At the WC level, CsIn$_4$I$_5$ (R$\bar{3}$m, No. 166) shows a bulk modulus B of 20 GPa. At the PBEsol+DMFT level, SmMn$_2$Sn$_2$ (I4/mmm, No. 139) (remark: not the ground state) shows a maximum long-time d-shell magnetic moment in the paramagnetic phase of 3.342 Bohr magnetons and a largest instantaneous d-shell moment m$_{inst}$ of 3.528 Bohr magnetons.